{"compound": "Cs2PaI2Br4", "space_group": "C2/m, No. 12", "method": "r2SCAN+rVV10", "volume [A^3/atom]": 40.2}
{"compound": "C15H11ClO2", "space_group": "P-1, No. 2", "method": "r2SCAN+rVV10", "volume [A^3/atom]": 9.5}
{"compound": "RbKMnS3", "space_group": "P-1, No. 2", "method": "r2SCAN+rVV10", "volume [A^3/atom]": 27.5}
{"compound": "CuMg2(PO4)2", "space_group": "P-1, No. 2", "method": "r²SCAN", "volume [A^3/atom]": 11.0}
{"compound": "Sr3Au2P4", "space_group": "C2/m", "method": "r²SCAN", "volume [A^3/atom]": 22.6}
{"compound": "Rh2Zn3Sn2", "space_group": "P63/mmc, No. 194", "method": "r²SCAN", "volume [A^3/atom]": 17.4}
{"compound": "ordered Ba0.75Sr0.25Te", "space_group": "Cmmm, No. 65", "method": "r2SCAN+rVV10", "volume [A^3/atom]": 41.6}
{"compound": "Dy2VO5", "space_group": "P21/c, No. 14", "method": "r2SCAN+U", "volume [A^3/atom]": 13.4}
{"compound": "CuSe6Cl2", "space_group": "P-1, No. 2", "method": "r2SCAN+rVV10", "volume [A^3/atom]": 24.9}
{"compound": "Fe3Ni6Ir", "space_group": "P21/m", "method": "r²SCAN", "volume [A^3/atom]": 11.4}
{"compound": "Tl2UI4Br2", "space_group": "C2/m, No. 12", "method": "r2SCAN+U", "volume [A^3/atom]": 42.3}
{"compound": "GdErAg2S4", "space_group": "Cmm2, No. 35", "method": "r²SCAN", "volume [A^3/atom]": 21.9}
{"compound": "Fe3Co4", "space_group": "R3m, No. 160", "method": "r²SCAN", "volume [A^3/atom]": 11.3}
{"compound": "MgAu2Ge", "space_group": "P21/m, No. 11", "method": "r²SCAN", "volume [A^3/atom]": 18.3}
{"compound": "Pb4FeSb3O13", "space_group": "R3m, No. 160", "method": "r2SCAN+U", "volume [A^3/atom]": 13.8}
{"compound": "La2PdCuGe4", "space_group": "Amm2, No. 38", "method": "r²SCAN", "volume [A^3/atom]": 20.6}